DFT results

DFT (r2SCAN) gives Ir6 Mn1 Rh1 (space group P4/mmm, no. 123) a ⟨q_Bader⟩(Mn) of 1.01 e, a ⟨q_Bader⟩(Rh) of 0.18 e and a ⟨q_Bader⟩(Ir) of -0.20 e.
DFT (r2SCAN) gives Ba2Au4In3Ge (space group P-4m2) a mean Ba Bader volume of 27.1 Å3, a mean Au Bader volume of 28.4 Å3, a mean In Bader volume of 22.0 Å3 and a mean Ge Bader volume of 22.2 Å3.